Computed values

According to DFT-PBEsol, Nb5Hf3N8 in Fmm2 (+1.5% biaxial strain in the (001) plane) has a mean atomic volume of 11.0 A^3/atom.

At the DFT-r2SCAN level, SnMg3Se2Te2 in Pmmm shows a mean atomic volume of 25.3 A^3/atom.